Simulation summary

compound & system & theory & remark & result \\
\hline
slab model of the monoclinic Hf$_{0.5}$Zr$_{0.5}$O$_{2}$ (100) surface (P21/c, free-standing, 6 cation layers) & lateral cell dimensions optimized, areas counted as cut, Hf and Zr on alternating atomic planes, nothing adsorbed & HSE06 on r2SCAN+rVV10 geometries & not checked against measurements; the k-mesh can miss a band edge & ionization energy averaged over both surfaces 8.27 eV; E$_{ea}$ averaged over the two sides 3.22 eV; theoretical E$_{gap}$ (counting any surface states) 5.05 eV \\
a free-standing (111) film of 5 cation layers cut from non-polar orthorhombic (Pbcn) HfO2 & indexed on a 4.9 × 5.7 × 5.2 Å cell, with 1 HF taken up on each face per 48 Å² cell & r2SCAN+rVV10 & not checked against measurements; sensitive to the arrangement of H; the k-mesh can miss a band edge & ionization energy averaged over both surfaces 7.63 eV; E$_{ea}$ averaged over the two sides 2.61 eV; theoretical E$_{gap}$ (counting any surface states) 5.02 eV \\
freestanding (011)-oriented ZrO$_{2}$ thin film 8 cation layers thick, cut from the ferroelectric orthorhombic Pca2_1 phase & c as the polar axis, 1×2 slab, 1 O²⁻ removed from the negative side and placed on the positive side in each 76 Å² cell & r2SCAN+rVV10 & not checked against measurements; the k-mesh can miss a band edge & ionization energy at the positive polar face 5.67 eV; IP on the negative side of the polarization 5.89 eV; electron affinity χ of the positively poled surface 2.39 eV; electron affinity χ of the negatively poled surface 2.61 eV; theoretical E$_{gap}$ (counting any surface states) 3.28 eV \\